DFT results

Q: What does r²SCAN+rVV10 give for atomic Cl adsorbed on α-cristobalite SiO2(101) with 4.9 Si-CH3 per nm² (adsorbate density 0.61 nm^-2) (remark: at best metastable, as a reacted form is lower in r2SCAN+rVV10)?
A: The shortest bond length between an Cl atom of the adsorbate and an H atom of the surface is 1.73 angstrom.